Relaxed structures from a DFT study of a Ga vacancy near the interface of SiO2 on GaN(1-100)

They can include metastable forms and reference structures, such as a clean host or a free molecule. Learned potentials proposed many of the starting structures, and made any amorphous part.

A periodic cell (Ga159H8N160O140Si70, charge +4, net moment 1 μB), relaxed in HSE06:
537
Lattice="12.7344 10.3688 0 -12.7344 10.3688 0 -0.7418 0.9081 25.2844" pbc="T T T"
Ga -2.298 13.17 0.248
Ga 1.881 13.326 0.297
N -1.88 15.027 0.349
N -1.844 4.694 0.4
Ga 1.432 8.104 0.55
N -2.253 9.745 0.466
N 1.667 9.989 0.479
Ga -1.813 2.721 0.578
N 1.413 4.758 0.645
N 4.568 4.863 0.621
Ga -1.809 7.867 0.613
N 10.876 9.889 0.641
N -11.273 10.045 0.59
N 1.428 15.145 0.576
N 4.587 15.223 0.628
Ga -1.787 18.312 0.633
Ga 1.392 18.431 0.584
Ga 1.405 2.806 0.669
N -5.019 4.62 0.689
Ga -5.006 8.025 0.657
Ga 7.742 8.046 0.665
N -5.029 15.001 0.678
Ga -8.184 8.083 0.777
Ga 4.554 8.088 0.778
N -8.126 10.034 0.79
N -5.068 10.015 0.842
N 4.668 10.044 0.774
Ga -8.178 13.288 0.799
Ga 4.73 13.277 0.812
N 7.73 10.005 0.876
Ga -5.102 13.108 0.945
Ga 7.78 13.081 0.938
Ga -0.25 5.39 1.387
Ga -0.255 15.76 1.422
Ga -0.206 0.259 1.489
Ga -3.397 5.35 1.524
N -0.182 7.391 1.543
Ga -3.428 15.78 1.524
N -0.212 2.215 1.579
Ga -6.543 5.454 1.639
Ga 2.971 5.505 1.583
Ga 6.152 5.465 1.634
N -3.401 7.309 1.616
Ga 3.01 10.654 1.606
N 3.019 12.638 1.634
Ga 3.006 15.909 1.583
N -3.382 17.701 1.608
N -0.18 17.7 1.579
N -6.571 7.397 1.665
N 2.925 7.436 1.671
N 6.166 7.4 1.669
Ga -3.462 10.618 1.7
Ga 9.371 10.586 1.706
Ga -9.759 10.663 1.674
N -0.174 12.041 1.657
N -3.343 12.546 1.708
N 9.434 12.531 1.724
N -9.761 12.613 1.675
N 2.922 17.824 1.665
Ga -6.621 10.644 1.806
Ga 6.182 10.639 1.799
N -6.656 12.582 1.838
N 6.169 12.579 1.846
N -0.089 10.964 1.867
N -0.223 4.864 3.338
N -0.226 15.142 3.333
Ga -0.216 2.845 3.413
N -3.396 4.78 3.407
N 2.991 4.818 3.424
Ga -0.196 7.514 3.402
Ga -3.398 7.95 3.445
Ga 3.014 13.287 3.449
N -3.382 15.177 3.396
N 2.972 15.213 3.411
Ga -0.198 18.392 3.408
N -0.198 20.351 3.362
Ga -3.355 2.819 3.518
Ga 2.973 2.857 3.498
Ga -6.579 8.006 3.511
Ga 2.965 8.025 3.479
Ga 6.17 8.011 3.509
Ga 9.354 7.998 3.454
Ga -9.787 8.057 3.497
N -3.391 9.942 3.493
N 9.367 9.948 3.513
N -9.769 10.007 3.486
N 2.987 10.009 3.461
Ga -3.394 13.261 3.493
N -6.573 15.19 3.475
N 6.154 15.19 3.481
N -6.599 9.96 3.578
N 6.176 9.961 3.58
Ga -6.599 13.246 3.61
Ga 6.178 13.242 3.612
Ga -0.214 13.336 3.809
Ga 1.39 15.853 4.348
N -1.759 2.208 4.409
N 1.36 2.235 4.377
Ga -4.97 5.43 4.395
Ga -1.828 5.365 4.372
Ga 1.406 5.377 4.369
Ga 4.56 5.458 4.403
N -8.193 7.407 4.414
N -4.969 7.384 4.412
N -1.792 7.38 4.392
N 1.378 7.395 4.417
N 4.547 7.409 4.417
N 7.772 7.386 4.41
Ga -11.382 10.638 4.37
Ga 4.622 10.636 4.449
Ga 10.976 10.609 4.378
N -4.946 12.571 4.43
N -1.804 12.564 4.436
N 1.401 12.597 4.402
N 4.533 12.59 4.434
Ga -4.976 15.821 4.393
Ga -1.817 15.843 4.35
Ga 4.563 15.838 4.403
N -1.77 17.76 4.377
N 1.359 17.773 4.403
Ga -8.208 10.632 4.458
Ga -5.042 10.616 4.461
Ga 7.793 10.609 4.45
N -8.192 12.585 4.457
N 7.785 12.568 4.451
Ga -2.126 10.713 4.614
Ga 1.727 10.749 4.601
Ga 1.368 2.834 6.235
N -4.972 4.798 6.227
N -1.797 4.794 6.21
N 1.373 4.8 6.204
N 4.567 4.809 6.231
N -11.362 9.993 6.204
N 1.373 9.975 6.246
N 10.957 9.982 6.214
N -4.965 15.166 6.219
N -1.792 15.173 6.185
N 1.365 15.182 6.18
N 4.557 15.176 6.226
Ga -1.775 18.403 6.239
Ga -1.789 2.827 6.253
Ga -8.185 8.032 6.27
Ga -4.981 8.009 6.265
Ga -1.777 7.983 6.263
Ga 1.379 7.997 6.277
Ga 4.56 8.023 6.27
Ga 7.764 8.025 6.261
N -8.185 9.98 6.263
N -4.972 9.973 6.265
N -1.781 9.959 6.263
N 4.55 9.984 6.258
N 7.765 9.974 6.266
Ga -8.182 13.223 6.282
Ga -4.978 13.22 6.278
Ga 4.569 13.228 6.273
Ga 7.777 13.209 6.281
Ga -1.821 13.25 6.343
Ga 1.4 13.259 6.324
Ga 1.374 18.413 6.257
N -9.777 12.574 7.147
N -3.362 17.756 7.149
N -0.209 2.202 7.158
Ga -6.567 5.435 7.161
Ga -3.385 5.42 7.174
Ga -0.212 5.422 7.167
Ga 2.968 5.435 7.158
N -6.586 7.387 7.162
N -3.37 7.381 7.157
N -0.195 7.388 7.202
N 2.962 7.396 7.199
N 6.156 7.388 7.161
Ga -9.784 10.619 7.172
Ga -6.597 10.616 7.179
Ga -3.424 10.608 7.238
Ga -0.2 10.63 7.205
Ga 3.009 10.613 7.238
Ga 6.17 10.616 7.173
Ga 9.37 10.614 7.165
N -6.568 12.572 7.158
N -3.392 12.56 7.194
N -0.21 12.578 7.153
N 2.972 12.564 7.157
N 6.164 12.574 7.155
N 9.361 12.57 7.183
Ga -6.566 15.806 7.161
Ga -3.387 15.816 7.167
Ga -0.214 15.83 7.162
Ga 2.968 15.828 7.152
N -0.196 17.766 7.194
N 2.954 17.769 7.192
Ga -0.202 20.984 7.167
Ga -0.22 2.836 8.997
N -3.381 4.788 9
N -0.218 4.797 8.992
N 2.96 4.799 8.973
Ga -6.593 8.016 9.019
Ga -3.365 8.003 9.014
Ga 6.15 8.017 9.017
N -9.776 9.975 8.987
N -6.586 9.968 8.983
N -3.383 9.964 9.018
N -0.201 9.968 8.997
N 2.963 9.964 9.018
N 6.148 9.969 8.98
N 9.358 9.976 8.984
Ga -9.771 13.207 8.983
Ga -6.57 13.213 9.005
Ga -0.221 13.217 9.022
Ga 2.977 13.214 9.005
Ga 6.171 13.212 9.002
Ga 9.347 13.204 9.036
N -6.558 15.165 8.986
N -3.377 15.156 8.989
N -0.219 15.166 8.98
N 2.955 15.166 8.963
N 6.169 15.164 8.985
Ga -3.358 18.393 8.998
N -0.201 20.34 8.987
Ga -0.175 8.012 9.085
Ga 2.964 8.014 9.083
Ga -3.401 13.213 9.061
Ga -0.176 18.396 9.07
Ga 2.957 18.402 9.07
N -1.797 2.202 9.941
N 1.373 2.18 9.861
Ga -4.969 5.402 9.95
Ga 4.565 5.438 9.889
Ga 1.374 5.452 9.923
N -4.973 7.357 9.862
N 7.771 7.36 9.856
Ga -11.353 10.583 9.947
Ga -8.186 10.594 9.922
Ga -5.011 10.623 9.907
Ga -1.786 10.607 9.941
Ga 4.57 10.591 9.939
Ga 7.745 10.625 9.884
Ga 10.95 10.611 9.919
N 1.375 12.544 9.86
N -8.165 12.555 9.866
N -1.8 12.568 9.941
N 4.575 12.551 9.871
N 7.742 12.581 9.948
Ga -4.965 15.779 9.948
Ga 1.374 15.831 9.917
Ga 4.562 15.812 9.887
N -1.777 17.739 9.947
Ga -1.803 5.409 9.967
N -8.184 7.391 9.977
N -1.778 7.367 9.955
N 4.559 7.389 9.981
Ga 1.384 10.579 9.969
N -4.997 12.578 9.957
Ga -1.803 15.789 9.962
N 1.404 7.4 10.081
N 1.402 17.771 10.073
Ga 1.378 2.867 11.649
N 1.363 4.83 11.72
N 4.565 4.797 11.68
Ga -4.963 8.027 11.661
Ga 7.777 8.033 11.653
N -1.784 9.947 11.736
N -8.201 9.953 11.729
N -5.014 9.972 11.686
N 4.538 9.951 11.739
N 7.725 9.976 11.671
N 10.952 9.951 11.723
Ga -8.179 13.21 11.678
Ga 1.381 13.237 11.655
Ga 4.561 13.21 11.684
N 1.362 15.196 11.711
N 4.561 15.165 11.676
Ga -1.79 2.844 11.79
N -4.951 4.77 11.794
N -1.827 4.792 11.805
Ga -1.774 7.996 11.795
N -11.347 9.928 11.758
N 1.386 9.925 11.772
Ga -5.025 13.2 11.836
Ga -1.792 13.216 11.799
Ga 7.715 13.197 11.825
N -4.945 15.14 11.793
N -1.825 15.161 11.797
Ga -1.771 18.373 11.784
Ga -8.161 8.02 11.86
Ga 4.58 8.017 11.865
Ga 1.418 8.006 12.047
Ga 1.416 18.381 12.034
N -9.783 12.59 12.518
N 2.954 12.586 12.518
N -0.161 2.141 12.609
N -6.487 7.325 12.609
N 6.256 7.325 12.607
N -3.414 7.412 12.65
Ga -3.41 10.575 12.613
Ga 9.33 10.578 12.599
N -3.396 12.509 12.644
N -0.162 12.509 12.611
N 9.34 12.51 12.639
N -3.41 17.786 12.644
Ga 2.987 5.404 12.664
Ga -6.604 10.539 12.684
Ga -0.201 10.541 12.715
Ga 6.144 10.539 12.682
Ga -9.774 10.612 12.726
Ga 2.967 10.609 12.736
N -6.644 12.5 12.726
N 6.095 12.501 12.725
Ga -6.585 15.741 12.662
Ga 6.146 15.74 12.662
Ga 2.985 15.775 12.66
Ga -0.2 20.911 12.701
Ga -3.396 5.43 12.818
Ga -0.212 5.361 12.763
Ga -0.211 15.736 12.754
Ga -3.391 15.809 12.814
N -0.24 7.315 12.912
N -0.239 17.686 12.904
N 3.103 7.361 13.107
N 3.099 17.728 13.101
H -3.365 12.783 13.627
H 9.367 12.783 13.622
O 2.879 14.803 14.15
Si 0.037 2.748 14.248
O 2.879 4.438 14.155
O -6.642 9.52 14.191
O 6.101 9.52 14.189
O -3.572 9.758 14.197
O 9.159 9.764 14.185
H -9.846 10.265 14.204
H 2.885 10.263 14.214
Si 0.04 13.126 14.248
Si -9.844 13.223 14.166
Si 2.895 13.22 14.167
O -0.18 14.704 14.243
O -6.747 14.763 14.177
O 5.984 14.764 14.178
O -0.193 4.326 14.251
Si -6.364 7.952 14.262
Si 6.378 7.952 14.26
Si -3.519 8.165 14.264
O -0.23 9.601 14.274
Si -6.984 13.197 14.338
Si 5.758 13.196 14.338
Si -3.515 18.541 14.257
O -0.218 19.969 14.262
Si -0.586 8.064 14.527
Si -0.581 18.436 14.52
O -3.304 4.998 14.578
O -3.274 15.389 14.577
O 1.507 2.286 14.776
O -8.468 12.71 14.814
O 1.507 12.654 14.774
O 4.273 12.709 14.815
O -7.528 7.058 14.935
O 5.215 7.056 14.932
Si 3.642 7.469 14.903
O -4.908 7.584 14.887
O 7.835 7.584 14.884
O -2.13 7.733 14.934
Si 3.632 17.835 14.895
O -2.126 18.114 14.93
O -1.08 1.899 15.04
O -1.093 12.3 15.044
O -6.083 12.509 15.447
O 6.67 12.507 15.437
O -9.047 8.902 15.679
O 3.71 8.903 15.688
O 0.163 7.375 15.765
O 2.851 16.8 15.847
O 0.161 17.743 15.761
O 2.855 6.438 15.854
Si -3.393 4.676 16.152
Si -3.391 15.078 16.15
O -4.851 14.502 16.49
O 7.884 14.485 16.532
Si -1.379 2.264 16.583
O -2.381 3.493 16.567
Si -1.374 12.675 16.588
O -2.366 13.912 16.594
Si 7.261 13.046 16.837
Si -5.465 13.069 16.824
O -4.475 11.852 17.117
O -3.099 5.845 17.22
O 8.23 11.817 17.151
O 0.028 13.113 17.243
O -3.148 16.25 17.23
O 0.01 2.71 17.258
Si -8.849 9.154 17.286
Si 3.901 9.156 17.297
Si 0.096 7.578 17.386
O -1.948 11.407 17.401
O 10.769 11.367 17.386
Si 0.092 17.936 17.383
Si 2.782 6.407 17.487
Si 2.783 16.772 17.479
O 0.402 9.152 17.587
O -9.956 10.278 17.644
O 2.797 10.288 17.644
O 0.386 19.511 17.594
O 1.242 6.577 17.94
O 1.242 16.939 17.934
O -9.115 7.702 17.965
O 3.619 7.706 17.971
O -7.462 9.623 18.001
O 5.284 9.615 18.026
O -6.405 13.321 18.095
O 6.283 13.287 18.08
O 3.419 5.094 18.173
O -1.259 7.282 18.19
Si -3.371 11.424 18.166
Si 9.362 11.413 18.182
O 3.422 15.462 18.168
O -1.258 17.626 18.192
Si -11.307 9.98 18.482
Si 1.44 9.995 18.474
Si -2.62 6.517 18.597
Si -2.629 16.892 18.609
O -3.704 9.987 18.737
Si 0.424 2.498 18.802
O 9.05 9.992 18.8
Si 0.43 12.885 18.787
O 0.811 11.348 19.034
O 1.635 3.46 19.11
O -3.819 7.474 19.093
O -11.931 11.329 19.058
O 1.629 13.85 19.125
O -3.795 17.854 19.165
Si 3.101 4 19.331
O -3.333 12.551 19.332
O 9.422 12.566 19.318
O -8.591 13.149 19.344
Si 3.096 14.388 19.343
O 4.133 13.166 19.388
Si -7.011 12.907 19.518
Si 5.714 12.908 19.529
Si -7.108 9.834 19.592
Si 5.628 9.829 19.621
O 1.831 9.045 19.696
O -0.797 13.305 19.733
O 1.83 19.384 19.691
O -0.786 2.925 19.762
Si -4.188 8.872 19.776
Si 8.558 8.886 19.843
O -6.699 11.372 19.85
O -2.315 5.584 19.912
O 6.011 11.374 19.88
O -2.323 15.92 19.902
O -5.792 8.971 20.021
O 6.95 8.979 20.061
Si -2.139 2.373 20.415
Si -2.131 12.727 20.396
O -8.412 9.537 20.529
O 4.325 9.505 20.551
O 6.359 13.787 20.742
O 3.156 4.613 20.821
O 3.273 7.178 20.843
Si 2.916 8.736 20.821
Si -9.818 8.775 20.833
O -6.4 13.767 20.764
O 3.129 15.031 20.82
O -1.794 11.249 20.929
O 3.28 17.595 20.932
O 10.902 11.273 20.985
O -3.292 9.063 21.136
O -4.581 5.318 21.156
O 5.471 5.831 21.237
O 9.43 9.082 21.219
O -4.587 15.647 21.159
O 5.472 16.206 21.222
Si -2.983 5.052 21.289
Si -2.989 15.396 21.277
O -2.664 3.476 21.467
Si 3.863 5.866 21.499
O -2.648 13.82 21.477
Si -6.074 15.141 21.53
Si 6.674 15.157 21.52
Si 3.874 16.251 21.515
O -0.666 8.916 21.742
Si -1.994 9.851 21.699
O -0.67 19.334 21.78
Si -2.015 20.261 21.785
O 2.075 9.041 22.163
O -10.658 9.159 22.157
O -2.398 5.729 22.686
O -2.417 16.09 22.681
Si 0.586 9.201 22.765
Si 0.591 19.644 22.778
O 3.472 5.813 23.09
O 0.34 10.795 23.079
O -12.425 10.854 23.126
O 3.499 16.155 23.113
O -2.234 10.35 23.229
O -6.053 15.055 23.173
O 6.678 15.065 23.157
O 10.539 10.375 23.321
O -4.613 11.087 23.622
O 2.707 11.338 23.686
O 5.471 11.131 23.85
O 8.244 11.072 23.81
O -7.315 11.174 23.849
O -10.113 11.34 23.821
O -4.481 17.004 23.931
O -4.46 6.614 23.953
Si -2.878 16.85 24.027
Si -2.857 6.437 24.06
O 5.612 6.856 24.133
O 0.514 8.361 24.147
Si -3.086 11.327 24.106
Si -5.835 5.862 24.23
O -7.09 6.855 24.152
Si 1.164 11.576 24.189
Si -11.656 11.676 24.24
Si -5.861 16.256 24.218
O 0.559 18.778 24.152
Si 4.018 6.645 24.34
O -2.268 7.881 24.349
Si 9.781 11.397 24.267
O 0.743 13.159 24.262
Si 4.055 17.007 24.347
O -2.594 2.586 24.364
O 0.758 2.863 24.359
H 7.054 8.744 24.439
H -5.64 8.769 24.427
Si 4.064 11.709 24.437
O -2.563 12.841 24.351
O -2.261 18.256 24.382
O -9.266 8.102 24.52
O 3.453 8.116 24.522
Si -5.88 11.593 24.481
Si 6.897 11.573 24.517
Si -8.718 11.729 24.477
O 4.053 13.31 24.544
O -8.597 13.316 24.56
O -5.568 13.146 24.685
O 6.975 13.143 24.66
H 0.669 16.53 24.949
H 0.714 6.01 24.966
